Computed values

formula & space group & method & average DOS within approximately ±0.2 eV of the Fermi level [states/eV per atom] \\
\hline
Y-Hf-Cu compound Y$_3$HfCu$_2$ & P4/mmm & optPBE-vdW & 0.957 \\
Cu-Mg-Al compound Cu$_6$MgAl & Fm-3m & HSE06 & 0.239 \\